DFT results

formula; system; theory; remark; core-level Co 2p3/2 binding energy (from the Fermi level, calibrated to one measured line) [eV]
clean Co(0001) surface; "surface Co atom (bonded to 9 Co, and to Ga of the adsorbate; level with the adsorbate-free surface's top heavy atom; one of 3 alike) beside the adsorbed product of the step GaMe3 → GaMe2* + Me*, adsorbed at an areal density of 1.19/nm²"; r²SCAN ΔSCF on r²SCAN+rVV10 geometries; "its lab check passed, but had no case like this; its calibration, in a metal, may not carry over; the product may have lower forms; about the mean of a spin-split line"; 778.37